| formula | space group | case | functional | remark | defect formation enthalpy ΔHf [eV] |
|---|---|---|---|---|---|
| Sr3Rh2Zn | R-3c | neutral Zn vacancy, 24-atom cell, from the pure elements | HSE | doubtful: it includes the strain energy of another functional's geometry | 1.31 |
| RbMgBiCl6 | P312 | neutral H interstitial, 27-atom cell, from the pure elements | GGA-PBEsol | - | 1.81 |
| rhombohedral Mo₃S₃Br | R3̄, rhombohedral | neutral Mo vacancy, vs. pure elements, 28 atoms/cell | r2SCAN+D3(BJ) | - | 2.34 |
| orthorhombic Ru₅Pt₃ intermetallic | Cmm2, orthorhombic | neutral Pt antisite on the Ru site (next to 6 Pt and 6 Ru), in the ruthenium-rich limit, using a cell of 32 atoms | GGA-PBEsol | - | 0.16 |
| Zr2VAl3 | R-3m | neutral Al-on-Zr antisite, 24-atom cell, from the pure elements | HSE | doubtful: it includes the strain energy of another functional's geometry | 0.74 |
| trigonal BaCuO₂ (barium copper oxide) | P3₁21, trigonal | neutral O interstitial, vs. pure elements, 36 atoms/cell | vdW-DF-cx | doubtful: it includes the strain energy of another functional's geometry | -1.71 |
| TlGeSbBr6 | P312 | neutral Cu interstitial, 27-atom cell, from the pure elements | PET-OMat-S (machine-learned potential) | - | 1.71 |
| tetragonal YScRhPt intermetallic | P4mm, tetragonal | neutral Pt antisite on the Rh site, vs. pure elements, 32 atoms/cell | BEEF-vdW | doubtful: it includes the strain energy of another functional's geometry | -0.43 |
| RuTlOCl4 | - | neutral Tl vacancy in a sheet, 28-atom cell, from the pure elements | SevenNet-l3i5 (machine-learned potential) | - | 2.35 |
| trigonal GeSiC | P3̄m1, trigonal | neutral C vacancy, vs. pure elements, 24 atoms/cell | MACE-MPA-0 (machine-learned potential) | - | 0.83 |
| Y8Bi3SbTe4 | R-3m | neutral Te vacancy (site 1 of 2), 32-atom cell, from the pure elements | MACE-MPA-0 (machine-learned potential) | - | 3.75 |
| triclinic AgGaBr₂I₂ | P1, triclinic | neutral Ag vacancy, vs. pure elements, 30 atoms/cell | AM05 | doubtful: it includes the strain energy of another functional's geometry | 1.18 |
| tetragonal ScHf₂Zr₄Ti intermetallic | P4/mmm, tetragonal | neutral Ti antisite on the Sc site, vs. pure elements, 32 atoms/cell | r2SCAN+SOC | doubtful: it includes the strain energy of another functional's geometry | 0.12 |
| orthorhombic ZnO (zinc oxide) | Pbca, orthorhombic | neutral Zn interstitial, in the zinc-rich limit, using a cell of 32 atoms | PET-OMat-S (machine-learned potential) | - | 2.84 |
| Mg14MnBi | P-6m2 | neutral Mn-on-Mg antisite (next to 10 Mg and 2 Mn), 32-atom cell, from the pure elements | MACE-MPA-0 (machine-learned potential) | - | 0.82 |
| monoclinic In₂GaSb₃ (indium gallium antimonide) | P2₁, monoclinic | neutral interstitial O atom, vs. pure elements, 24 atoms/cell | r²SCAN | - | -1.46 |